1. portlandite (CaH2O2), +0.75% (0001) biaxial strain: PBE+D3(BJ) (0001) out-of-plane strain -0.414 %
2. MoVS4 (space group P-6m2), -2.4% biaxial strain in the (0001) plane: PBE+D3(BJ) (0001) out-of-plane strain 0.934 %
3. CuPt-ordered InGaAs2 (space group R3m, no. 160), +0.8% (0001) biaxial strain: PBE (0001) out-of-plane strain -0.391 %
4. VZrS2Se2 (space group P-3m1, no. 164), -1.5% (0001) biaxial strain: PBE+D3(BJ) (0001) out-of-plane strain 0.758 %
5. Ru3Pt (space group P-6m2, no. 187), -0.5% (0001) biaxial strain: PBEsol (0001) out-of-plane strain 0.371 %
6. 24R-SiC (space group R3m), +2.4% biaxial strain in the (0001) plane: PBE (0001) out-of-plane strain -0.434 %
7. GaSc3O6 (space group R3, no. 146), +1% (0001) biaxial strain: r²SCAN (0001) out-of-plane strain -0.893 %
8. hexagonal LiI, -1.2% (0001) biaxial strain: PBE (0001) out-of-plane strain 1.027 %
9. Sc2Ge2Te5 (space group P-3m1, no. 164), +2% (0001) biaxial strain: rev-vdW-DF2 (0001) out-of-plane strain -1.437 %
10. nitratine (NaNO3) (space group R-3c, no. 167), -3% (0001) biaxial strain: PBE (0001) out-of-plane strain 3.401 %
11. CdHgZn2Se4 (space group P3m1, no. 156), +3% (0001) biaxial strain: PBEsol (0001) out-of-plane strain -2.186 %
12. 4H-SrMnO3 (space group P63/mmc), -4.5% biaxial strain in the (0001) plane: PBE (remark: not the ground state) (0001) out-of-plane strain 2.421 %
13. TiSn2S6 (space group P-3m1), +0.8% biaxial strain in the (0001) plane: PBE+D3(BJ) (0001) out-of-plane strain -0.579 %
14. Fe3SnGe (space group R3m), -1.5% biaxial strain in the (0001) plane: PBE (0001) out-of-plane strain 0.878 %
15. Ta3Nb2VN6 (space group P3, no. 143), -1.2% (0001) biaxial strain: r²SCAN (0001) out-of-plane strain 0.558 %
16. LaAgOS (space group P3m1, no. 156), +1.6% (0001) biaxial strain: PBE (0001) out-of-plane strain -0.517 %
17. CoNi4Cu5 (space group P-6m2, no. 187), +1.5% (0001) biaxial strain: PBEsol (0001) out-of-plane strain -0.949 %
18. Sc2InGaO6 (space group R3), +0.5% biaxial strain in the (0001) plane: PBE (0001) out-of-plane strain -0.444 %
19. SnHfO3 (space group R-3, no. 148), +1.5% (0001) biaxial strain: r²SCAN+rVV10 (0001) out-of-plane strain -1.607 %
20. α-Ti (space group P6_3/mmc, no. 194), +1.6% (0001) biaxial strain: PBEsol (0001) out-of-plane strain -1.310 %
21. CdZnSe2 (space group R3m, no. 160), +2% (0001) biaxial strain: PBEsol (0001) out-of-plane strain -1.484 %
22. In2PSb (space group P3m1, no. 156), +0.5% (0001) biaxial strain: LDA (0001) out-of-plane strain -0.275 %
23. Hf3ZrNb2N6 (space group P3m1, no. 156), -3% (0001) biaxial strain: PBE (0001) out-of-plane strain 2.997 %
24. In2Ga2SSe3 (space group P3m1, no. 156), +3% (0001) biaxial strain: PBE+D3(BJ) (0001) out-of-plane strain -1.872 %
25. MoN (space group P6_3/mmc, no. 194), -0.8% (0001) biaxial strain: PBEsol (0001) out-of-plane strain 0.454 %
26. calcite-type AlBO3 (space group R-3c, no. 167), +1.5% (0001) biaxial strain: PBEsol (0001) out-of-plane strain -0.826 %
27. TaNb5N6 (space group P-62m), -1.6% biaxial strain in the (0001) plane: PBEsol (0001) out-of-plane strain 0.903 %
28. HfZrC2 (space group R-3m, no. 166), +3% (0001) biaxial strain: PBE (0001) out-of-plane strain -1.612 %
29. VNbSe4 (space group P-6m2, no. 187), +1.6% (0001) biaxial strain: PBE+D3(BJ) (0001) out-of-plane strain -0.651 %
30. CsKCl2 (space group R-3m, no. 166), +1% (0001) biaxial strain: PBEsol (0001) out-of-plane strain -1.102 %
31. Fe3Co3Si2 (space group R3m, no. 160), +0.5% (0001) biaxial strain: LDA (0001) out-of-plane strain -0.320 %
32. Nb2CN (space group R-3m, no. 166), +2.4% (0001) biaxial strain: LDA (0001) out-of-plane strain -2.244 %